Calculations on the transition state for gas-phase ligand exchange between SiF$_{4}$ and SiCl(CH$_{3}$)$_{3}$ to give SiClF$_{3}$ and SiF(CH$_{3}$)$_{3}$ (singlet pathway) with ωB97X-D3(BJ) yield an interatomic distance R(Si-F) of the cleaving bond of 1.79 angstrom, a Mayer bond order for the Si-F bond being cleaved of 0.69, an interatomic distance R(Si-Cl) of the cleaving bond of 2.48 angstrom, a Mayer bond order for the Si-Cl bond being cleaved of 0.48, a Si-Cl distance (forming bond) of 2.16 angstrom and a Mayer bond order of the developing silicon–chlorine bond of 0.85.
With ωB97X-D3(BJ), we obtain for the transition state for gas-phase ligand exchange between SiF$_{2}$(CH$_{2}$CH$_{3}$)$_{2}$ and Zn(C$_{2}$H$_{5}$)$_{2}$ to give SiF(CH$_{2}$CH$_{3}$)$_{3}$ and Zn(C$_{2}$H$_{5}$)F (singlet pathway) an interatomic distance R(Si-F) of the cleaving bond of 1.72 angstrom, a Mayer bond order for the Si-F bond being cleaved of 0.81, an interatomic distance R(Zn-C) of the cleaving bond of 2.02 angstrom, a Mayer bond order for the Zn-C bond being cleaved of 0.72, a Si-C distance (forming bond) of 2.41 angstrom and a Mayer bond order of the developing silicon–carbon bond of 0.37.
With ωB97X-D3(BJ), we obtain for the transition state for gas-phase ligand exchange between NbF$_{5}$ and SiCl(CH$_{3}$)$_{3}$ to give NbClF$_{4}$ and SiF(CH$_{3}$)$_{3}$ (singlet pathway) a Si-F distance (forming bond) of 1.97 angstrom and a Mayer bond order of the developing silicon–fluorine bond of 0.41.